Simulation summary

hexagonal elemental ruthenium (space group P63/mmc), Al_Ru–S_Ru defect pair, 96-atom host supercell by RPBE on rescaled r2SCAN geometries (remark: the same calculation in r2SCAN missed its lab check on indium's pairs in Cu and Ag; the interaction reaches far, so further shells and periodic images may matter) => binding energy of the lowest-energy configuration found (positive = attractive) 0.297 eV
cubic molybdenum (space group Im-3m), interstitial C paired with interstitial O, 108-atom host supercell by r2SCAN (remark: not checked against measurements; the interaction reaches far, so further shells and periodic images may matter) => binding energy of the lowest-energy configuration found (positive = attractive) 0.466 eV